Simulation summary

When NbZrInC (space group P-3m1) is calculated with DFT-PBEsol, the electronic density of states near the Fermi level (within about 0.2 eV) is 0.324 states/eV per atom, the G_H is 99.04 GPa, the Hill Young's modulus E_H is 243.4 GPa, the single-crystal elastic constant C11 is 290.7 GPa, the single-crystal elastic constant C12 is 78.46 GPa and the single-crystal elastic constant C13 is 88.08 GPa.
We ran DFT-PBEsol on Co4Ni3Pt (space group C2/m) and found that its electronic density of states near the Fermi level (within about 0.2 eV) is 1.151 states/eV per atom, its spin polarisation near the Fermi level is -69.62 % and its maximum atom-resolved spin moment is 1.829 μB.
We ran EV93 on ZrTaSi3C5 (space group Cm) and found that its electronic density of states near the Fermi level (within about 0.2 eV) is 0.197 states/eV per atom.
We ran MS2 on CdPbSe2 (space group P4/mmm) and found that its electronic density of states near the Fermi level (within about 0.2 eV) is 0.149 states/eV per atom.
When AgSbSn (space group P3m1) (biaxially strained by -0.5% in the (0001) plane) is calculated with HSE12s, the electronic density of states near the Fermi level (within about 0.2 eV) is 0.355 states/eV per atom and the mean carrier speed at the Fermi energy is 9.261 10⁵ m/s.
When CuMo (space group R-3m) is calculated with DFT (LDA), the electronic density of states near the Fermi level (within about 0.2 eV) is 0.735 states/eV per atom and the mean carrier speed at the Fermi energy is 5.808 10⁵ m/s.
We ran DFT-PBEsol on GaHgMn2 (space group P4/mmm) (with the lattice vectors of Mn2ZnGa) and found that its electronic density of states near the Fermi level (within about 0.2 eV) is 0.429 states/eV per atom, its mean carrier speed at the Fermi energy is 3.650 10⁵ m/s, its spin polarisation near the Fermi level is -35.48 % and its maximum atom-resolved spin moment is 2.490 μB.
When NbSn (space group I4/mmm) (under uniaxial strain of +1.6% in the [001] direction, other dimensions fixed) is calculated with DFT-PBEsol, the electronic density of states near the Fermi level (within about 0.2 eV) is 0.783 states/eV per atom, the mean carrier speed at the Fermi energy is 3.593 10⁵ m/s, the energy relative to the unstrained structure is 3.137 meV atom⁻¹ and the uniaxial stress σ (positive in tension) is 3.037 GPa.
We ran DFT-PBEsol on Fr3Bi (space group P63/mmc) and found that its electronic density of states near the Fermi level (within about 0.2 eV) is 0.569 states/eV per atom.
We ran WC on Ni2Pt (space group P-3m1) and found that its electronic density of states near the Fermi level (within about 0.2 eV) is 1.563 states/eV per atom, its mean carrier speed at the Fermi energy is 2.879 10⁵ m/s, its spin polarisation near the Fermi level is -75.90 % and its maximum atom-resolved spin moment is 0.765 μB.
We ran DFT-HSE06 on Al2Co3Nb (space group P4/mmm) and found that its electronic density of states near the Fermi level (within about 0.2 eV) is 0.334 states/eV per atom.
When CSi6Sn3 (space group Imm2) (biaxially strained by +0.5% in the (001) plane) is calculated with WC (remark: doubtful: the k-mesh, or the interpolation on it, may be too coarse), the electronic density of states near the Fermi level (within about 0.2 eV) is 0.130 states/eV per atom.